Formula  Symmetry  Case  Method  Computed band gap [eV]
BaMg2AgGa  I4mm  (100) surface, 7.0 Å film  HSE06  0.00
strontium calcium iodide (SrCaI₄)  P2/m  2D sheet, 1 ML  vdW-DF3-opt2  3.97
intermetallic Ti₂WCr₃  P4/mmm  -  PBEsol+SOC  0.00
Ge₂PtS₂Te₂  C2/m  2D sheet, 1 ML  HSE06+D3  1.54